Q: What does r2SCAN meta-GGA give for B$_{2}$Nb$_{2}$Ru (P4/mnc, no. 128)?
A: The ΔE$_{f}$ is -0.7 eV/atom.

Task: estimate the r2SCANh result for FeIrO$_{4}$ (Cmmm, no. 65).
Answer: ΔE$_{f}$ -1.2 eV/atom

Task: estimate the r2SCAN meta-GGA result for ScNi4P3 (P4/mmm).
Answer: ΔE$_{f}$ -0.8 eV/atom

Task: estimate the r2SCAN+rVV10 result for Cs2ZnTe2 (Ibam).
Answer: ΔE$_{f}$ -1.1 eV/atom

Task: estimate the HSE06 hybrid DFT result for cubic perovskite BaSiO3 (Pm-3m).
Answer: ΔE$_{f}$ -2.6 eV/atom
In the lab, BaSiO3 (P212121) shows a formation enthalpy of -1623.6 kJ/mol (298 K).

Task: estimate the r2SCAN meta-GGA result for Al$_{4}$Co$_{3}$ (R$\bar{3}$m, no. 166).
Answer: ΔE$_{f}$ -0.4 eV/atom

Q: What does r2SCAN meta-GGA give for Sc3MgIn4 (P4/mmm)?
A: The ΔE$_{f}$ is -0.5 eV/atom.

Task: estimate the r2SCAN+rVV10 result for BiBr$_{5}$Ca$_{4}$ (Cmmm, no. 65).
Answer: ΔE$_{f}$ -2.0 eV/atom

Q: What does r2SCAN+rVV10 give for iron disilicide (FeSi$_{2}$) (P6$_{2}$22, no. 180) (ISPIN = 1)?
A: The ΔE$_{f}$ is 0.1 eV/atom.
Experimentally, FeSi2 (β-lebeauite, Cmce) has a formation enthalpy of -19.4 kcal/mol, or -0.28 eV/atom (298 K).

Q: What does r2SCAN meta-GGA give for TaP (I41md)?
A: The ΔE$_{f}$ is -1.0 eV/atom.

Q: What does r2SCAN+rVV10 give for zinc germanate (Zn$_{2}$GeO$_{4}$) (Pnma, no. 62)?
A: The ΔE$_{f}$ is -1.7 eV/atom.

Task: estimate the DFT (PBEsol) result for AlN$_{2}$Zr$_{4}$ (Cmcm, no. 63).
Answer: ΔE$_{f}$ -1.3 eV/atom